{"formula": "GeNiO5Pt", "sg": "P1", "xc": "r2SCAN+U", "net magnetic moment [μB per atom]": 0.00}
{"formula": "(10-14) CrO3W surface", "sg": "R-3", "xc": "r2SCAN+U", "surface energy [J/m²]": 1.74}
{"formula": "Cu3IrO5", "sg": "P-1", "xc": "DFT-r2SCAN", "remark": "the magnetic order is undecided", "net magnetic moment [μB per atom]": 0.00}
{"formula": "(02-27) HfMn2Ti4 surface", "sg": "R-3m", "xc": "DFT-r2SCAN", "work function [eV]": 3.58}
{"formula": "(20-3) ClI2OTa surface", "sg": "C2/m", "xc": "r2SCAN+rVV10", "surface energy [J/m²]": 0.15}
{"formula": "Cu2FO2Rh", "sg": "R-3m", "xc": "DFT-r2SCAN", "density [g/cm³]": 6.18, "energy above competing phases [meV/atom]": 88, "cohesive energy [eV/atom]": 4.20}
{"formula": "O4V3", "sg": "I41md", "xc": "r2SCAN+U", "largest altermagnetic splitting [eV]": 0.15, "mean altermagnetic splitting [eV]": 0.034, "lead of the best altermagnetic order over the best other [meV per magnetic atom]": 0.7}
{"formula": "rhombohedral perovskite AlLaO3", "experiment": "band gap = 5.6 eV (perovskite)", "xc": "DFT-HSE06", "theoretical band gap [eV]": 5.31}